Calculated properties

crystal  functional  remark  minimum energy thermochemically required for the reaction at 0 K [eV]
dissociative electron attachment to gas-phase ZrHCl yielding ZrCl⁻ + H  ωB97M-V//ωB97X-D3(BJ)  not checked against measurements  2.00